Simulation summary

Compound; Space group; Case; Method; Remark; Electron effective mass [m_0]
monoclinic C7H5IO2; No. 4; at 1.5 GPa; r²SCAN+rVV10+SOC; doubtful; 3.81
monoclinic C2H6Zn; No. 14; -; mBJ; -; 1.20
C6H7N3O3; P21/c; -; HSE06+D3(BJ); doubtful; 4.08
trigonal Zr2HfS2Se4; No. 156; -; rev-vdW-DF2; doubtful: the gap is so narrow that the bands may be inverted; 0.49
triclinic Mg2SiGeO6; No. 1; -0.75% [001] uniaxial strain; r2SCAN; -; 0.44
cubic strontium aluminum niobate; No. 225; -1.5% (001) biaxial strain; LAK; -; 0.93
tetragonal K2CsAsO4; No. 121; +1% [110] uniaxial strain; HSE06; -; 0.43
monoclinic ZnN6; No. 5; -; HSE06; doubtful; 1.54